Calculated properties

At the HSE06-D3(BJ)//r2SCAN+rVV10 level, bis(ethylcyclopentadienyl)ruthenium adsorbed on a full inhibitor layer of bis(dimethylamino)dimethylsilane (bound by SiMe2(NMe2)2 + H* → SiC4H12N* + C2H7N; 2.1 per nm²), less one molecule per cell, on amorphous SiO₂ with 4.1 OH/nm² (1.45 nm² cell) (remark: not checked against measurements; one patch of a glass that a learned potential made; the reference layer relaxed to a lower form; the slab has a lower form) shows a molecular E_ads, negative for exothermic adsorption of -1.04 eV.
At the rev-vdW-DF2 level, CH₃C/Ti₅Si₃(0001), Si/Ti-terminated surface (1.44 nm² cell) (remark: at best metastable in rev-vdW-DF2; a forced packing, past saturation; the program warned about an electronic state) shows a work function Φ at 9.7 nm⁻² of 3.46 eV and a mean Bader charge per adsorbate at 9.7 per nm² of -1.44 e.
At the r²SCAN level, C on Mg's site in MgAl2O4 spinel (space group Fd-3m) shows a nearest-neighbor C-O distance (charge state +2) of 1.31 angstrom, a C dopant offset from the lattice site at q = +2 of 0.64 angstrom, a nearest-neighbor C-O distance (charge state 0) of 1.37 angstrom, a C dopant offset from the lattice site at q = 0 of 1.23 angstrom, a nearest-neighbor C-O distance (charge state -1) of 1.23 angstrom and a C dopant offset from the lattice site at q = -1 of 1.48 angstrom.
According to ωB97M(2) with measured sublimation enthalpies and rev-vdW-DF2's formation energy of the solid, the reaction 2 Rh(acac)3(g) + 9 Al(CH3)3(g) → Rh2Al9(s) + 6 CH3CHCH2(g) + 6 C2H4(g) + 15/2 C2H2(g) + 12 CO(g) + 24 H2(g) (acac: acetylacetonate) (remark: the same calculation in ωB97M-V missed its lab check) has an enthalpy of reaction at 298 K of 33.04 eV.
At the r²SCAN level, an O atom (bonded to 2 Ga and 1 Zn; 3.71 Å from the defect) at interstitial H (charge +1; as a hydroxyl; nearest metals In at 2.5 Å, Zn at 2.6 Å, In at 2.6 Å, Zn at 2.7 Å and Ga at 2.9 Å) in underdense amorphous InGaZnO₄ of density 5.53 g/cm³ (remark: not checked against measurements; a learned potential made the glass; includes a lasting rearrangement of the glass; without the cell's charged background, about 0.2 eV higher per unit of positive charge; with the core hole its sign may differ) shows an initial-state O 1s binding energy relative to the average for oxygen in the defect-free film of -0.05 eV and an initial-state ΔBE(O 1s) vs. the same atom without the defect of -0.05 eV.
According to r2SCAN-D4//ωB97X-D3(BJ), the gas-phase ion-pair formation e⁻ + GeCp(OH) → GeCp⁺ + OH⁻ + e⁻ (remark: not checked against measurements) has a minimum energy thermochemically required for the reaction at 0 K of 7.77 eV.
According to ωB97M-V//PBE0-D3(BJ), the gas-phase reaction SiH3N(CH3)2 → HN(CH3)2 + SiH2 (remark: this method missed its lab check on main-group barriers) has an activation enthalpy at 298 K (one step) of 275.9 kJ/mol.
According to PBEsol, the band of the Si-Cl stretch of Cl bonded to Si (mixed with the motion of the slab's own bonds; the higher in wavenumber of 2 such; one mode per cell) on Si(100)-(2×1)-Cl phase with all dimers doubly occupied as Cl–Si–Si–Cl (1.2 nm² cell) has an avg. bond length (stretching bonds) of 2.062 angstrom.
At the optB88-vdW//r2SCAN+rVV10 level, the reaction HfCp2Cl2 → Hf(C5H5)2Cl* + Cl* (HfCp2Cl2 = dichlorobis(cyclopentadienyl)hafnium) at a full inhibitor layer of aniline (bound by aniline → C6H6N* + ½ H2; 2.0 per nm²), less one molecule per cell, on clean (110) surface of tungsten (1.48 nm² cell) (remark: not checked against measurements) shows a saddle-point energy relative to the isolated reactants of -1.09 eV, an activation energy from the adsorbed state of 0.32 eV and an adsorbed-product state energy with respect to the isolated reactants of -1.58 eV.
According to HSE06, a Si vacancy near the interface of SiO2 on Si(001) under 1.5% biaxial tension (2.1 Å into the Si from interface 1, at a site bonded to 4 Si) (remark: one site in one model; one charge is only metastable; the defect moves or rebonds away from this site; includes a wider rearrangement of the stack; a lower state of another sort isn't counted; this method missed its lab check; includes rebonding) has an E − Ev of Si for the vertical -1 → 0 transition of 0.36 eV, a reorganization energy in the final charge state, q = -1 → 0 of 0.69 eV and a configuration-coordinate difference ΔQ between the 0 and -1 charge states of 13.6 amu^½ Å.
According to transition-state theory on ωB97M-V//r2SCAN+rVV10, the reaction HfCl4 → HfCl3* + Cl* on amorphous HfO₂ with 6.7 OH/nm² (1.19 nm² cell, gas at 10 Pa) (remark: r2SCAN+rVV10 missed its lab check on sticking probabilities; one patch of a glass that a learned potential made; the product can fall back, so it assumes a further step that takes 1 s) has a log10(net TOF / s⁻¹) at 150 °C, without competing reactions of -1.5, a log10(net TOF / s⁻¹) at 250 °C, without competing reactions of -1.1, a log10(net TOF / s⁻¹) at 350 °C, without competing reactions of -0.9 and a log10(net TOF / s⁻¹) at 450 °C, without competing reactions of -0.8.
According to r²SCAN, an O substitutional next to a Sn substitutional in cubic C (space group #227) (charge -2) (remark: such values missed their lab check) has an initial-state C 1s BE shift vs. pristine bulk (one atom, 1.9 Å from defect center) of -1.61 eV, an initial-state C 1s core-level binding-energy shift relative to the perfect crystal (single atom 2.0 Å from the defect center, lower value of the 2 inequivalent sites at that distance) of -4.36 eV, a C 1s BE(defective) − BE(pristine), initial state only, single atom, higher-valued of 2 kinds of site at 2.0 Å from the defect centre of -4.27 eV, a mean initial-state C 1s binding energy shift of 2 atoms at 2.4 Å from the defect centre, relative to the pristine crystal of -3.14 eV, an initial-state C 1s core-level binding-energy shift relative to the perfect crystal (single atom 2.5 Å from the defect center, lower value of the 2 inequivalent sites at that distance) of -1.72 eV and a C 1s BE(defective) − BE(pristine), initial state only, single atom, higher-valued of 2 kinds of site at 2.5 Å from the defect centre of -1.66 eV.
At the r2SCAN-D4//ωB97X-D3(BJ) level, dissociative electron attachment to gas-phase BOBr yielding BO⁻ + Br (remark: not checked against measurements) shows a minimum energy thermochemically required for the reaction at 0 K of 2.03 eV.
According to PBE0-D3(BJ)//ωB97X-D3(BJ), the gas-phase dissociative ionization e⁻ + HfCl4(NCMe) → HfCl4 + MeCN⁺ + 2 e⁻ (NCMe: acetonitrile) (remark: not checked against measurements) has a minimum energy thermochemically required for the reaction at 0 K of 12.51 eV.
At the HSE06 (partly with r2SCAN force constants) + T-matrix and Boltzmann transport level, interstitial Cl in wurtzite AlN (space group P63mc) (charge +1, no free-carrier scattering, 1e20 defects/cm³, averaged over directions) (remark: the same calculation in r2SCAN missed its lab check on dopants that give free carriers; the defect's scattering is probably a little low) shows a lattice thermal conductivity κL at 200 K of 184 W m⁻¹ K⁻¹, a lattice thermal conductivity κL at 400 K of 104 W m⁻¹ K⁻¹ and a lattice thermal conductivity κL at 600 K of 75.4 W m⁻¹ K⁻¹.
At the r2SCAN + T-matrix and Boltzmann transport level, Se replacing As in cubic AsB (charge +1, no free-carrier scattering, 1e20 defects/cm³) (remark: this method missed its lab check on dopants that give free carriers) shows a kL (T = 300 K, boundary scattering length 20 nm) of 23.9 W m⁻¹ K⁻¹, a kL (T = 300 K, boundary scattering length 100 nm) of 98.3 W m⁻¹ K⁻¹ and a kL (T = 300 K, boundary scattering length 1000 nm) of 398 W m⁻¹ K⁻¹.
At the PBE0-D3(BJ) level, gaseous WCl5(OMe) shows a shortest W–Cl bond distance between the central atom and a ligand of 2.285 angstrom, a maximum W-Cl distance between the central atom and its ligands of 2.321 angstrom, a distance from the central W to the ligand O atom of 1.814 angstrom, an intrinsic atomic orbital charge on the central W of 1.47 e and a Q_Bader of the central W of 2.73 e.
At the ωB97X-D3(BJ) level, gaseous InH(OH)2 (name: hydridodihydroxoindium) shows a r(In-H) (center to ligand) of 1.688 angstrom, a shortest distance from the central indium atom to a ligand oxygen atom of 1.973 angstrom, a longest centre–ligand distance r_max(In–O) of 1.984 angstrom, a smallest ∠(H–In–O) of 125 deg, a max. bond angle H-In-O of 128 deg and an O–In–O interatomic angle of 107 deg.
At the HSE06 on r2SCAN geometries level, Cu_i in amorphous MgAl₂O₄ (charge +1, mean over cells) (remark: not checked against measurements; a learned potential made the glass) shows an overall barrier to travel 10 Å from the most stable position of 1.64 eV.
According to r²SCAN, an ordered alloy with Al on 1 of 8 Ga sites in GaAs (space group F-43m) (neutral Ga7AlAs8 cell of symmetry F-43m, in tension along [111], other stresses relaxed) has a lateral strain ε_lat parallel to [11̄0] at 15% axial extension of -1.4 % and a lateral strain ε_lat parallel to [11̄0] at 17.5% axial extension of -1.4 %.
At the LDA level, perovskite BaTiO3 ((001) film at +1% biaxial strain, space group Amm2, pseudocubic axes a ≤ b, single domain at 0 K and fixed strain) (remark: the same calculation in r2SCAN+rVV10 missed its lab check; the cell is polar, so this may be a frozen ferroelectric's response) shows an out-of-plane differential permittivity averaged over fields from −1 to +1 MV/cm of 159, an out-of-plane polarization change ΔP⊥ under an applied field of 1 MV/cm of 14.02 μC cm⁻² and an energy stored per unit volume at a through-thickness field of 1 MV/cm of 5.34 J/cm³.
At the transition-state theory on r2SCAN-D4//PBE0-D3(BJ) level, the gas-phase reaction MoO2F2 + SiH4 → MoO2HF + SiH3F (remark: not checked against measurements) shows a common logarithm of the pseudo-unimolecular rate constant in s⁻¹ at 200 °C with the co-reactant at 100 Pa of -4.6, a common logarithm of the pseudo-unimolecular rate constant in s⁻¹ at 300 °C with the co-reactant at 100 Pa of -3.3 and a common logarithm of the pseudo-unimolecular rate constant in s⁻¹ at 400 °C with the co-reactant at 100 Pa of -2.4.
At the PBEsol level, a substrate-free layer, 1.8 nm thick, parallel to the (111) plane of cubic Co (space group #225) (9 atomic layers) (remark: this method missed its lab check on elements' work functions) shows a Φ of 5.17 eV.
At the r2SCAN+rVV10 on r2SCAN geometries level, Mo_i in amorphous GeO₂ (charge 0, mean over cells) (remark: not checked against measurements; a learned potential made the glass; an electronic state is unsure; a saddle is unconfirmed; a lower path may be missing; charge or spin leaves the guest in some cells) shows an overall barrier to travel 10 Å from the most stable position of 6.87 eV.